Computed values

Compound  Space group  Method  Modulus of rigidity (G) [GPa]  Young's modulus (Y) [GPa]  measured
2H-barium nickelate  P6_3/mmc  r2SCAN  29  80  -
trigonal LiCaMgAsTe  P3m1  r2SCAN  32  77  -
orthorhombic Na3SnBi2  Cmcm  r2SCAN  16  42  -
rock-salt titanium mononitride  Fm-3m  r2SCAN  203  495  shear modulus 173 GPa (Brillouin scattering), Young's modulus 440 GPa